Calculated properties

With r2SCAN+rVV10, we obtain for ordered Mg0.8Zn0.2O [C2/m, #12] a shear elastic modulus of 122 GPa and a Young modulus of 297 GPa.
Calculations on FeSi22O44(PO4) [P1, #1] with PBE0 yield a calculated Eg of 5.70 eV.
Calculations on Pb8Zr6TaMoO24 [R3, #146] with r2SCAN yield a ρ_calc of 8.35 g cm⁻³ and an atomization energy per atom of 5.98 eV per atom.
With r2SCAN+rVV10, we obtain for K2Zn3Sb3 [P63/mcm, #193] a calculated Eg of 0.00 eV.
With r2SCAN, we obtain for YPd2Sb [I4/mmm, #139] a ρ_calc of 9.04 g cm⁻³, an atomization energy per atom of 4.61 eV per atom and a total DOS at the Fermi energy of 0.239 per eV per atom.
Calculations on BaMg16Zn15Te32 [F222] with HSEsol yield a magnetization M of 0.00 Bohr magnetons per atom.
Calculations on GeNb4Se8 [R3m, #160] with r2SCAN+rVV10 yield a ΔHf of -0.91 eV per atom.
With vdW-DF-cx, we obtain for VMo2Si [P42/mmc, #131] a magnetization M of 0.00 Bohr magnetons per atom.
With r2SCANh, we obtain for Ag10Ru(PO4)4F [C2] a ΔHf of -1.31 eV per atom.
With r2SCANh, we obtain for CsSnIO6 [P312, #149] a ΔHf of -1.12 eV per atom.
Calculations on ZrTaBC(111) surface [Cmcm, #63] (slab: large) with BEEF-vdW, on RPBE's structures yield an adsorption energy ΔE_ads of CO calculated with the BEEF-vdW functional of -1.75 eV.
With r2SCAN+rVV10, we obtain for wurtzite GeSi [P63mc] a magnetization M of 0.00 Bohr magnetons per atom.
With r2SCAN, we obtain for WPt3 [C2/m] a B0 of 299 GPa.
With r2SCAN+rVV10, we obtain for NaAgSc2O4 [P-3m1] an electron band mass of 4.09 m_0.
With r2SCAN+rVV10, we obtain for Hg2Mo3I7Br [P-1, #2] a magnetization M of 0.00 Bohr magnetons per atom.
With r2SCAN, we obtain for CsCl-type TiRu(221) surface a surface formation energy of 3.08 J/m^2.